Calculated properties

DFT (r2SCAN) predicts that orthorhombic Ga16HfZr31 (space group Fmm2) has a magnetic moment of 0.0 Bohr magnetons per atom.
r2SCAN+rVV10 predicts that orthorhombic S2Sb2Te (space group Pnma) has a density ρ of 5.23 g cm⁻³, an energy above the lowest-energy combination of other phases of 34 meV per atom and an atomisation energy per atom of 3.07 eV per atom.
DFT (r2SCAN) predicts that the (101) surface of ThCr2Si2C (space group P4/mmm) has a surface energy σ of 1.8 J/m2.
When O3SrU (Pnma) is measured, the formation enthalpy is -1672.6 kJ/mol (298.15 K). DFT (r2SCAN) predicts that perovskite O3SrU has a formation energy from the elements of -3.4 eV per atom.
DFT (r2SCAN) gives neutral V_O in monoclinic AuBaO2 (space group C2/m) a M_tot(with vacancy) − M_tot(pristine) of 0.00 Bohr magnetons.
r2SCAN+U gives Ga7RhTi8F48 (space group P-1) an average volume per atom of 12 Å³ per atom.
QSGW gives orthorhombic AlCuHg2Te4 (space group Pmn2_1) a calculated band gap Eg of 1.3 eV.
DFT (PBEsol) predicts that orthorhombic AsCoNb (space group Pnma) has a calculated band gap Eg of 0.0 eV.
r2SCAN+rVV10 gives trigonal GeLaO6Sb (space group P312) a formation energy from the elements of -2.4 eV per atom.
DFT (r2SCAN) predicts that H_i in trigonal CoCuSn2Zr2 (space group P3m1) has an interstitial hydrogen binding energy of -0.24 eV, a partial atomic volume of a single added H atom of 0.4 Å³ and a net cell magnetic moment change ΔM for one added H atom of 0.95 Bohr magnetons.
DFT (PBEsol) gives BaSrMgWO6 (space group F-43m) a density ρ of 6.90 g cm⁻³ and an energy above the lowest-energy combination of other phases of 11 meV per atom.
hybrid DFT (HSE06) gives scheelite-type O4RbTc a calculated minimum direct band gap of 5.16 eV, a calculated Eg (with SOC) of 5.15 eV, a density ρ of 3.50 g cm⁻³ and an energy above the lowest-energy combination of other phases of -163 meV per atom.